Calculated properties

[r2SCAN meta-GGA] Ti8Mn13Al3 (C2/m): volumetric mass density = 5.68 g/cc, cohesive energy (E_coh) = 3.94 eV atom⁻¹, DOS(EF) = 0.76 per eV per atom
[r2SCAN+U] monoclinic GaScCaO4 (P21/c), nonmagnetic calculation: volumetric mass density = 4.50 g/cc
[r2SCAN+U] ZnNiO2 (C2/m): volumetric mass density = 6.85 g/cc, energy relative to the most stable decomposition products = 60 meV per atom
[r2SCAN meta-GGA] tetragonal Al4PdCo2 (I4/mmm): volumetric mass density = 5.65 g/cc, energy relative to the most stable decomposition products = 127 meV per atom, cohesive energy (E_coh) = 4.47 eV atom⁻¹, DOS(EF) = 0.37 per eV per atom
[r2SCAN+rVV10] CuAuSe (I41/a): volumetric mass density = 5.08 g/cc, energy relative to the most stable decomposition products = 285 meV per atom, cohesive energy (E_coh) = 3.39 eV atom⁻¹
[r2SCAN+rVV10] MoO2(SeO3) (P21/c): volumetric mass density = 4.00 g/cc, cohesive energy (E_coh) = 4.77 eV atom⁻¹
[r2SCAN+rVV10] monoclinic HgCuPCl (C2/m): volumetric mass density = 6.66 g/cc, cohesive energy (E_coh) = 2.82 eV atom⁻¹
[r2SCAN meta-GGA] trigonal Mo2MgSrN4 (P-3m1): volumetric mass density = 6.83 g/cc, energy relative to the most stable decomposition products = 117 meV per atom, cohesive energy (E_coh) = 5.13 eV atom⁻¹
[r2SCAN+U] tetragonal TaCrO4 (I41md): volumetric mass density = 7.54 g/cc, energy relative to the most stable decomposition products = -21 meV per atom
[r2SCAN meta-GGA] cubic Laves phase Os2Ce: volumetric mass density = 15.81 g/cc, energy relative to the most stable decomposition products = 14 meV per atom, cohesive energy (E_coh) = 6.96 eV atom⁻¹, DOS(EF) = 0.90 per eV per atom
[r2SCAN+rVV10] cubic Sn2Pt (Pa-3), nonmagnetic calculation: volumetric mass density = 10.35 g/cc, cohesive energy (E_coh) = 4.71 eV atom⁻¹, DOS(EF) = 0.438 per eV per atom
[r2SCAN+rVV10] Bi2SbTe5 (C2/m): volumetric mass density = 7.12 g/cc, energy relative to the most stable decomposition products = 16 meV per atom, cohesive energy (E_coh) = 2.74 eV atom⁻¹, DOS(EF) = 0.04 per eV per atom
[r2SCAN+rVV10] Rh2SbTe6 (P-31m): volumetric mass density = 7.68 g/cc, energy relative to the most stable decomposition products = 43 meV per atom, cohesive energy (E_coh) = 3.60 eV atom⁻¹, DOS(EF) = 0.52 per eV per atom
[r2SCAN meta-GGA] CoAlB (Pmmm): volumetric mass density = 5.48 g/cc, energy relative to the most stable decomposition products = 124 meV per atom, cohesive energy (E_coh) = 5.07 eV atom⁻¹, DOS(EF) = 0.24 per eV per atom
[r2SCAN meta-GGA] orthorhombic W3TiSi2 (F222): volumetric mass density = 12.48 g/cc, cohesive energy (E_coh) = 6.66 eV atom⁻¹, DOS(EF) = 0.629 per eV per atom
[r2SCAN meta-GGA] rhombohedral W3Ta2Hf (R3m): volumetric mass density = 16.72 g/cc, cohesive energy (E_coh) = 7.79 eV atom⁻¹, DOS(EF) = 0.339 per eV per atom
[r2SCAN meta-GGA] Ga6B (Pm-3m): volumetric mass density = 5.73 g/cc, energy relative to the most stable decomposition products = 213 meV per atom, cohesive energy (E_coh) = 3.11 eV atom⁻¹, DOS(EF) = 0.31 per eV per atom
[r2SCAN+U] Cu2CrO5 (C2/m): volumetric mass density = 4.30 g/cc, energy relative to the most stable decomposition products = 8 meV per atom
[r2SCAN+rVV10] trigonal Zr2CrAsSe4 (P3m1): volumetric mass density = 5.56 g/cc, energy relative to the most stable decomposition products = 69 meV per atom, cohesive energy (E_coh) = 4.91 eV atom⁻¹, DOS(EF) = 0.12 per eV per atom
[r2SCAN meta-GGA] hexagonal MoScN2 (P63/mmc): volumetric mass density = 6.67 g/cc, energy relative to the most stable decomposition products = 100 meV per atom, cohesive energy (E_coh) = 6.08 eV atom⁻¹, DOS(EF) = 0.34 per eV per atom
[r2SCAN+rVV10] monoclinic VBiSiO6 (Pc): volumetric mass density = 4.63 g/cc, energy relative to the most stable decomposition products = 114 meV per atom, cohesive energy (E_coh) = 5.62 eV atom⁻¹
[r2SCAN+rVV10] Mo2MnIr9 (R-3m): volumetric mass density = 19.31 g/cc, energy relative to the most stable decomposition products = 27 meV per atom, cohesive energy (E_coh) = 7.28 eV atom⁻¹, DOS(EF) = 0.75 per eV per atom
[r2SCAN+rVV10] SeO2 (P21/m), no spin: volumetric mass density = 3.99 g/cc, cohesive energy (E_coh) = 3.49 eV atom⁻¹; vs measured: SeO2 (selenolite, tetragonal, P42/mbc): density 4.161 g/cm³ (299 K, X-ray diffraction)
[r2SCAN meta-GGA] orthorhombic Y3Si (Pnma): volumetric mass density = 4.36 g/cc, cohesive energy (E_coh) = 4.76 eV atom⁻¹, DOS(EF) = 0.405 per eV per atom
[r2SCAN meta-GGA] PdAgGa2 (P-3m1): volumetric mass density = 8.72 g/cc, energy relative to the most stable decomposition products = 136 meV per atom, cohesive energy (E_coh) = 3.37 eV atom⁻¹, DOS(EF) = 0.26 per eV per atom
[r2SCAN meta-GGA] tetragonal MnHfSiH (P4/nmm): volumetric mass density = 9.23 g/cc, energy relative to the most stable decomposition products = -2 meV per atom, cohesive energy (E_coh) = 4.71 eV atom⁻¹, DOS(EF) = 0.27 per eV per atom
[r2SCAN meta-GGA] trigonal AuCo3 (P-3): volumetric mass density = 12.32 g/cc, energy relative to the most stable decomposition products = 48 meV per atom, cohesive energy (E_coh) = 4.35 eV atom⁻¹, DOS(EF) = 0.57 per eV per atom
[r2SCAN meta-GGA] orthorhombic InMg3N3 (Pnma): volumetric mass density = 4.21 g/cc, energy relative to the most stable decomposition products = 23 meV per atom, cohesive energy (E_coh) = 3.79 eV atom⁻¹
[r2SCAN+rVV10] orthorhombic Bi2PdMg (Pmn21): volumetric mass density = 9.04 g/cc, energy relative to the most stable decomposition products = 24 meV per atom, cohesive energy (E_coh) = 3.18 eV atom⁻¹, DOS(EF) = 0.36 per eV per atom
[r2SCAN+U] ZnMo2O4 (Fd-3m): volumetric mass density = 6.34 g/cc, energy relative to the most stable decomposition products = -16 meV per atom
[r2SCAN+U] tetragonal ZrNiZnO5 (P4/nmm): volumetric mass density = 4.51 g/cc, energy relative to the most stable decomposition products = 390 meV per atom
[r2SCAN+U] tetragonal TiCsO2 (I-42d): volumetric mass density = 4.62 g/cc, energy relative to the most stable decomposition products = 99 meV per atom